Simulation summary

ZnAuInO4 (R3m, No. 160) by DFT (PBE) → calculated band gap 0.00 eV